Simulation summary

Crystal, Space group, Method, Result
ScZr₂Rh intermetallic, I4/mmm, DFT-r2SCAN, average Sc Bader charge 1.38 e; average Zr Bader charge 0.24 e; average Rh Bader charge -1.86 e
gold gallium tin antimonide (Au₄GaSnSb₂), I4/mmm, DFT-r2SCAN, average Au Bader charge -0.64 e; average Ga Bader charge 0.63 e; average Sn Bader charge 0.76 e; average Sb Bader charge 0.58 e
Ca2BiSb, R3m, r2SCAN+rVV10, average Ca Bader charge 1.39 e; average Bi Bader charge -1.26 e; average Sb Bader charge -1.51 e
As1 Ba2 Ge2 In2, C2/m, DFT-r2SCAN, average Ba Bader charge 1.27 e; average In Bader charge 0.13 e; average Ge Bader charge -0.71 e; average As Bader charge -1.39 e
Mg₆Pd₅Au intermetallic, Cmmm, DFT-r2SCAN, average Mg Bader charge 1.59 e; average Pd Bader charge -1.56 e; average Au Bader charge -1.75 e
Sr2Cu6As3, P-62m, DFT-r2SCAN, average Sr Bader charge 1.44 e; average Cu Bader charge 0.04 e; average As Bader charge -1.05 e
scandium niobium tin carbide (Sc₃NbSn₂C₂), P3m1, DFT-r2SCAN, average Sc Bader charge 1.61 e; average Nb Bader charge 1.32 e; average Sn Bader charge -0.94 e; average C Bader charge -2.14 e
strontium indium aluminum germanide (SrInAlGe₂), P3m1, DFT-r2SCAN, average Sr Bader charge 1.40 e; average In Bader charge 0.38 e; average Al Bader charge 1.49 e; average Ge Bader charge -1.63 e
yttrium gold boride (Y₂AuB₂), Cmmm, DFT-r2SCAN, average Y Bader charge 1.65 e; average Au Bader charge -1.38 e; average B Bader charge -0.96 e
VPdPt₂ intermetallic, I4/mmm, DFT-r2SCAN, average V Bader charge 1.39 e; average Pd Bader charge -0.21 e; average Pt Bader charge -0.59 e
Br1 Cl1 In1 Tl1, R3m, r2SCAN+rVV10, average Tl Bader charge 0.69 e; average In Bader charge 0.75 e; average Br Bader charge -0.69 e; average Cl Bader charge -0.75 e
Ca₃Pd₃Au intermetallic, Cmcm, DFT-r2SCAN, average Ca Bader charge 1.37 e; average Pd Bader charge -1.08 e; average Au Bader charge -0.88 e
La2Au4Ge3Sb, P-4m2, DFT-r2SCAN, average La Bader charge 1.66 e; average Au Bader charge -0.88 e; average Ge Bader charge 0.04 e; average Sb Bader charge 0.08 e
HoCr4Al8, I4/mmm, DFT-r2SCAN, average Ho Bader charge 1.50 e; average Cr Bader charge -0.54 e; average Al Bader charge 0.08 e
francium calcium iodide (Fr₂Ca₃I₈), C2/m, r2SCAN+rVV10, average Fr Bader charge 0.84 e; average Ca Bader charge 1.53 e; average I Bader charge -0.78 e
Pd₂Zn intermetallic, P3̄m1, DFT-r2SCAN, average Pd Bader charge -0.26 e; average Zn Bader charge 0.53 e
zirconium titanium copper nitride (ZrTi₂CuN), P4/mmm, DFT-r2SCAN, average Zr Bader charge 1.44 e; average Ti Bader charge 1.17 e; average Cu Bader charge -1.68 e; average N Bader charge -2.10 e
Ni₃Ga₂Al intermetallic, P3̄m1, DFT-r2SCAN, average Ni Bader charge -0.79 e; average Ga Bader charge 0.26 e; average Al Bader charge 1.87 e
calcium iron germanide (CaFe₂Ge₃), Cmcm, DFT-r2SCAN, average Ca Bader charge 1.38 e; average Fe Bader charge 0.09 e; average Ge Bader charge -0.52 e
Y₃PdSn₂ intermetallic, Pnma, DFT-r2SCAN, average Y Bader charge 1.59 e; average Pd Bader charge -1.43 e; average Sn Bader charge -1.67 e
LaMg3Rh8, R3m, DFT-r2SCAN, average La Bader charge 1.45 e; average Mg Bader charge 1.61 e; average Rh Bader charge -0.79 e
HfFe4Sb, F-43m, DFT-r2SCAN, average Hf Bader charge 1.43 e; average Fe Bader charge -0.24 e; average Sb Bader charge -0.48 e
YbSn₃ intermetallic, Pm3̄m, DFT-r2SCAN, average Yb Bader charge 1.32 e; average Sn Bader charge -0.44 e
tantalum nickel sulfide (TaNiS₃), P2₁/m, r2SCAN+rVV10, average Ni Bader charge 0.44 e; average Ta Bader charge 2.02 e; average S Bader charge -0.82 e
La4 P1 Sb2 Se1, P2/m, r2SCAN+rVV10, average La Bader charge 1.61 e; average Sb Bader charge -1.62 e; average P Bader charge -1.81 e; average Se Bader charge -1.42 e
yttrium scandium sulfide (YSc₃S₄), Cmmm, DFT-r2SCAN, average Y Bader charge 1.74 e; average Sc Bader charge 1.62 e; average S Bader charge -1.65 e
HfGeS4, Cmc21, r2SCAN+rVV10, average Hf Bader charge 2.10 e; average Ge Bader charge 0.81 e; average S Bader charge -0.73 e
Ag₂ZnGa₆ intermetallic, C2/m, DFT-r2SCAN, average Ag Bader charge -0.17 e; average Zn Bader charge 0.16 e; average Ga Bader charge 0.03 e
TiVMo₆ intermetallic, P4/mmm, DFT-r2SCAN, average Ti Bader charge 1.17 e; average V Bader charge 0.73 e; average Mo Bader charge -0.32 e
LiYMg2S4, P2/m, DFT-r2SCAN, average Li Bader charge 0.91 e; average Y Bader charge 2.03 e; average Mg Bader charge 1.71 e; average S Bader charge -1.59 e
TiNb2O7, Cm, DFT-r2SCAN, average Ti Bader charge 2.35 e; average Nb Bader charge 2.87 e; average O Bader charge -1.16 e
Y₂NiAu₃Ga₄ intermetallic, P4̄m2, DFT-r2SCAN, average Y Bader charge 1.81 e; average Ni Bader charge -0.39 e; average Au Bader charge -1.38 e; average Ga Bader charge 0.23 e